Calculated properties

InAl7 (P4/mmm) / WC / D(E) averaged from about 0.2 eV below to about 0.2 eV above EF 0.384 states/eV per atom
trigonal CdHgSn₂S₄ (P3m1) / PW91 (remark: doubtful: it relaxed to a cell whose proportions differ from the given one's by over 8%) / D(E) averaged from about 0.2 eV below to about 0.2 eV above EF 0.203 states/eV per atom